DFT results

Cu2ZnGeTe2S2 [C2, no. 5] / hybrid DFT (HSE06) / computed least direct gap 1.10 eV / computed band gap with spin-orbit coupling 1.00 eV / density 5.31 g/cm³ / energy above competing phases 46 meV/atom
AgCd2AlTe4 [I-42m, no. 121] / hybrid DFT (HSE06) / computed least direct gap 1.83 eV / computed band gap with spin-orbit coupling 1.58 eV
Mg2InSbO6 [R3] / hybrid DFT (HSE06) / computed least direct gap 4.17 eV / computed band gap with spin-orbit coupling 4.07 eV
Ba3W2O9 [R-3m, no. 166] / hybrid DFT (HSE06) / computed least direct gap 4.17 eV
CaHf(BO3)2 [R-3, no. 148] / hybrid DFT (HSE06) / computed least direct gap 6.99 eV / computed band gap with spin-orbit coupling 6.97 eV
C6O3N6 [P2_1, no. 4] / hybrid DFT (HSE06) / computed least direct gap 3.91 eV
MgB2C2 [Pmmn, no. 59] / hybrid DFT (HSE06) / computed least direct gap 1.19 eV
Ba3MgNb2O9 [P63/mmc] / hybrid DFT (HSE06) / computed least direct gap 4.57 eV
Ba2Zr7O16 [R-3, no. 148] / hybrid DFT (HSE06) / computed least direct gap 5.69 eV / density 5.95 g/cm³ / energy above competing phases 29 meV/atom
La2SbH3 [C2/m, no. 12] / DFT (r2SCAN) / computed least direct gap 1.13 eV
NaScHfO4 [Pmc2_1, no. 26] / hybrid DFT (HSE06) / computed least direct gap 5.83 eV
InSiS3 [P-31m, no. 162] / HSE06+D3 / computed least direct gap 3.02 eV / computed band gap with spin-orbit coupling 2.15 eV / density 3.82 g/cm³ / energy above competing phases 4 meV/atom
Ba2PO3N [Pnma, no. 62] / r²SCANh / computed least direct gap 4.83 eV / computed band gap with spin-orbit coupling 4.83 eV / density 5.46 g/cm³ / energy above competing phases -71 meV/atom
RbTlSe3 [Cmc2_1, no. 36] / hybrid DFT (HSE06) / computed least direct gap 1.29 eV / computed band gap with spin-orbit coupling 1.25 eV
Ra2ZrS4 [Pnma, no. 62] / hybrid DFT (HSE06) / computed least direct gap 3.46 eV / computed band gap with spin-orbit coupling 3.46 eV
Sr6ScGa(BO3)6 [R-3, no. 148] / hybrid DFT (HSE06) / computed least direct gap 6.83 eV
GGG garnet / hybrid DFT (HSE06) / computed least direct gap 5.17 eV; vs observed: band gap = 5.7 eV (garnet, 298 K)
Cu2HgIn2S5 [Cm, no. 8] / hybrid DFT (HSE06) / computed least direct gap 0.75 eV / computed band gap with spin-orbit coupling 0.74 eV
tetragonal yttrium digermanate / hybrid DFT (HSE06) / computed least direct gap 5.87 eV / computed band gap with spin-orbit coupling 5.86 eV / density 5.02 g/cm³ / energy above competing phases -42 meV/atom
AlSiCN [Pmn2_1, no. 31] / hybrid DFT (HSE06) / computed least direct gap 4.78 eV / density 3.25 g/cm³ / energy above competing phases 49 meV/atom
AlSbO3 [R-3] / hybrid DFT (HSE06) / computed least direct gap 4.74 eV
SrTiSi2O7 [P21/c] / hybrid DFT (HSE06) / computed least direct gap 4.92 eV
RbCuTe3 [P-1, no. 2] / hybrid DFT (HSE06) / computed least direct gap 0.74 eV / computed band gap with spin-orbit coupling 0.55 eV
Cu2HgGeTe2S2 [C2, no. 5] / hybrid DFT (HSE06) / computed least direct gap 0.69 eV / computed band gap with spin-orbit coupling 0.61 eV
Cs2AuBr5 [I4mm, no. 107] / hybrid DFT (HSE06) / computed least direct gap 1.76 eV / computed band gap with spin-orbit coupling 1.44 eV
Er2ZnS4 [Pnma] / hybrid DFT (HSE06) (remark: 4f levels left out) / computed least direct gap 3.33 eV / computed band gap with spin-orbit coupling 3.28 eV
Hg3BeTe4 [P-43m, no. 215] / HSE06+D3 / computed least direct gap 1.10 eV / computed band gap with spin-orbit coupling 0.80 eV / density 7.78 g/cm³ / energy above competing phases 28 meV/atom
Al4As2O9 [Pbam, no. 55] / hybrid DFT (HSE06) / computed least direct gap 5.30 eV
hexagonal InGaO3 / hybrid DFT (HSE06) / computed least direct gap 3.54 eV / density 6.73 g/cm³ / energy above competing phases 10 meV/atom; vs observed: InGaO3 (β-Ga2O3 type, C2/m): band gap = 3.3 eV (approximate)
LiYSiO4 [P2_1/c, no. 14] / hybrid DFT (HSE06) / computed least direct gap 6.97 eV / computed band gap with spin-orbit coupling 6.97 eV
Zn3Ni3(AsO4)4 [P2_1/c, no. 14] / r²SCAN+U / computed least direct gap 2.46 eV / computed band gap with spin-orbit coupling 2.46 eV
LaYTa2(PO4)4(SO4)2 [P1, no. 1] / hybrid DFT (HSE06) / computed least direct gap 4.80 eV / computed band gap with spin-orbit coupling 4.75 eV / density 3.62 g/cm³ / energy above competing phases 53 meV/atom